At the harmonic transition-state theory on r²SCAN+rVV10//rev-vdW-DF2 level, the reaction Al(CH2CHCH2)(CH3)2* → Al(CH3)2* + CH2CHCH2* on Al-terminated NiAl(100) (remark: the same calculation in rev-vdW-DF2 missed its lab check on barriers; no saddle was found on the path; further bonds break past the saddle) shows a base-10 logarithm of the forward reaction rate constant in s⁻¹ at 200 °C of 12.4, a base-10 logarithm of the forward reaction rate constant in s⁻¹ at 300 °C of 12.7, a base-10 logarithm of the forward reaction rate constant in s⁻¹ at 400 °C of 13.0, a log10 of the reverse reaction rate per site in s⁻¹ at unit coverages and 300 °C of 6.6 and a log10 of the reactive sticking probability at 300 °C of 0.0.

At the HSE06 on r²SCAN geometries level, an In atom (bonded to 4 O; 3.49 Å from the defect) at interstitial H (charge -1; as H on metal; nearest metals Zn at 1.7 Å, Zn at 1.7 Å, Zn at 2.1 Å, In at 3.4 Å and Zn at 3.5 Å) in amorphous In-Zn oxide (In:Zn = 1:1) (remark: such values missed their lab check, which had only other elements; a learned potential made the glass; usually not the lowest form at this charge; includes a lasting rearrangement of the glass) shows a ¹¹⁵In quadrupole coupling C_Q (eQV_zz/h) of 420 MHz.

At the HSE06 (partly with r²SCAN force constants) + T-matrix and Boltzmann transport level, a substitutional Ge impurity at the As site (Ge_As) in zinc-blende aluminium arsenide in F-43m (defect conc. 1E20/cm3, q = +1, 2 unpaired e⁻, excl. free-carrier scattering) (remark: the same calculation in r2SCAN missed its lab check on dopants that give free carriers; the defect's scattering is probably a little low; leaves out scattering by the defect's spin or reorientation; rough, as its electronic state depends on the k-points) shows a ⟨τ_ph-def⁻¹⟩ at 0.5 THz (IFC perturbation only) of 0.078 ns⁻¹, a ⟨τ_ph-def⁻¹⟩ at 1 THz (IFC perturbation only) of 1.8 ns⁻¹, a ⟨τ_ph-def⁻¹⟩ at 1.5 THz (IFC perturbation only) of 17 ns⁻¹, a ⟨τ_ph-def⁻¹⟩ at 2 THz (IFC perturbation only) of 110 ns⁻¹, a ⟨τ_ph-def⁻¹⟩ at 3 THz (IFC perturbation only) of 86 ns⁻¹ and a ⟨τ_ph-def⁻¹⟩ at 4 THz (IFC perturbation only) of 83 ns⁻¹.

At the PBEsol on HSE06 geometries level, an O vacancy with added H (charge 0; spin moment 1 μB; 1.6 Å into the amorphous SiO2 from the interface at the Si face (0001) of 4H-SiC; nearest its centre are Si at 0.7 Å, O at 1.5 Å and O at 1.5 Å) in a stack of nitrided SiO2 layer on the basal faces of 4H-SiC (remark: atoms' shifts narrowly missed their lab check; one small model of the interface; a lower structure may be missing) shows a defect-induced initial-state Si 2p core-level shift for one atom 3.2 Å from the defect center of -0.28 eV, a defect-induced initial-state O 1s core-level shift for one atom 3.2 Å from the defect center of 0.09 eV, a defect-induced initial-state C 1s binding-energy shift averaged over 2 atoms 3.6 Å from the defect center of 0.17 eV, a defect-induced initial-state O 1s core-level shift for one atom 3.6 Å from the defect center of -0.01 eV, a defect-induced initial-state N 1s core-level shift for one atom 3.8 Å from the defect center of 0.08 eV and a defect-induced initial-state O 1s core-level shift for one atom 4.7 Å from the defect center of 0.03 eV.

At the HISS + transition-state theory with a kT/h prefactor level, a near-interface Si dangling bond backed by three Si, Al2O3 on Si(001) (0.5 Å into the Si from interface 2, the lower (001) face of Si against Al2O3, total charge 0, reaction: Si-H → bare Si + H on a nearby anion) (remark: one path at one site in one model; the same calculation in HSE06 missed its lab check) shows a log10 of the ZPE-corrected forward rate constant in s⁻¹ at 125 °C of -13.5, a log10 of the ZPE-corrected forward rate constant in s⁻¹ at 400 °C of -2.5, a log10(k_rev/s⁻¹) with zero-point energy correction at 125 °C of 3.3 and a log10(k_rev/s⁻¹) with zero-point energy correction at 400 °C of 7.5.

According to r²SCAN with HSE06 band edges, a substitutional Al impurity at the La site (Al_La) in A-type lanthanum(III) oxide (remark: r2SCAN misplaces the host's 4f levels; the host's gap may be too narrow; the carriers probably lie mostly on the host's atoms) has a (0/-) defect level above the top of the valence band of 4.74 eV and a (0/-) defect level below the bottom of the conduction band of 0.55 eV.

At the DD-r²SCAN level, the As–P complex (As_Ge–P_Ge) in diamond-cubic germanium in Fd-3m (spin magnetic moments of 0 and 1 μB in charge states +2 and +1, respectively) (remark: the pair isn't bound at some charges; from an extrapolated curve; such values missed their lab check) shows an E_rel (q = +1, from the q = +2 geometry) of 0.22 eV and a Huang–Rhys factor in charge state +1, starting from the geometry of charge state +2 of 15.

At the rev-vdW-DF2//r²SCAN+rVV10 level, the etch step (*NH)(*O)Si(OH)2 + H2O(g) + H2O(g) → (*O)Si(OH)3 + *NH2 + H2O(g) (H2O breaking the Si-N back bond, with a second H2O as the proton's relay; once the site has reacted with 1 H2O) on non-crystalline Si2N2O with functional groups at areal densities of 1.7 nm⁻² (NH2), 3.4 nm⁻² (OH) and 3.4 nm⁻² (NH) (Si site with initial Si-O bond lengths of 1.62, 1.63 and 1.66 Å and Si-N of 1.71 Å, cleavage of the 1.71 Å bond, 1.18 nm² surface cell) (remark: not checked against measurements; one patch of a glass that a learned potential made; one site of one small amorphous model; the surface is metastable, as it has a lower form) shows a pre-reaction coadsorption energy of the two molecules (negative values indicate binding) of -1.50 eV.

At the r²SCAN ΔSCF on r²SCAN+rVV10 geometries level, a C atom (in a molecule with no bond to the surface; bonded to 3 H and Si; one of 3 alike) of intact adsorbed SiMe3(OMe) on hydroxylated α-Al2O3(0001) termination with 15.3 μ-OH/nm² (adsorbed at a surface density of 0.73 × 10¹⁴ per cm²) (remark: its lab check passed, but had no case like this) shows a C 1s binding energy (referenced to the vacuum level of the adsorbate-free surface, calibrated to one measured line) of 289.01 eV.

According to r²SCAN, a native O interstitial (O_i) in monoclinic zirconium oxide (spin magnetic moments of 0 and 1 μB in charge states 0 and -1, respectively) (remark: a lower electronic state was found; one charge is never the lowest (negative U); one vibration describes it poorly; from an extrapolated curve; such values missed their lab check) has a Huang–Rhys factor in charge state -1, starting from the geometry of charge state 0 of 110.

At the r²SCAN+rVV10//rev-vdW-DF2 level, N2O adsorbed on Rh(111) with a precoverage of 3.0 PF3 nm⁻² (lateral cell area: 1.01 nm²) (remark: the same calculation in rev-vdW-DF2 missed its lab check on clean surfaces; the slab's lower magnetic state isn't used) shows a surface binding energy of the adsorbate, E_b (negative if bound) of -0.64 eV and a coverage-induced change in adsorption energy from the clean surface (positive if weaker) of 0.15 eV.

According to HSE, Mo on Ti's site in tetragonal SrTiO3 in I4/mcm (net spin 2 μB at charge 0 and 3 μB at charge -1) (remark: depends on the cell's size; may include a distortion of the host itself) has a (0/-) defect level above the top of the valence band of 2.94 eV and a (0/-) defect level below the bottom of the conduction band of 0.41 eV.

According to DD-r²SCAN, a Ru interstitial defect (Ru_i) in zinc-blende gallium(III) arsenide in F-43m (spin magnetic moments of 0 and 1 μB in charge states +2 and +1, respectively) has a configuration-coordinate difference ΔQ between the q = +2 and q = +1 equilibrium geometries of 2.95 amu^½ Å and a largest atom displacement on changing charge state, +2/+1 of 0.14 Å.

According to r²SCAN+rVV10, the band of the Ge-H stretch of GeH bonded to Ge and two Si (one mode per cell) at the reacting site before the step Br* + H* → HBr(g) (at two bonded surface atoms (Ge-Br and Ge-H)) on otherwise hydrogen-covered silicon (110) face (A_cell = 1.3 nm²) has a harmonic frequency of 2075 cm⁻¹, a fundamental frequency in the Morse oscillator model of 1995 cm⁻¹ and a harmonic freq. (deuterated, H → D) of 1477 cm⁻¹.

At the r²SCAN-D4//ωB97X-D3(BJ) level, the gas-phase protolysis WHCp2Cl + HCl → WCp2Cl2 + H2 (remark: the same calculation in ωB97M-V missed its lab check on transition metals' reaction enthalpies) shows an enthalpy of reaction at 298 K of -45.7 kJ/mol.

At the r²SCAN + T-matrix and Boltzmann transport level, a P interstitial defect (P_i) in beta-gallia in C2/m (defects of charge +5 at 1 × 10²⁰ cm⁻³, no scattering by free electrons or holes) (remark: this method missed its lab check on dopants that give free carriers; the defect's scattering is probably a little low; the longest shear waves are probably too slow; rough, as a distortion around the defect is nearly unstable) shows a ⟨τ_ph-def⁻¹⟩ at 1 THz (IFC perturbation only) of 270 ns⁻¹.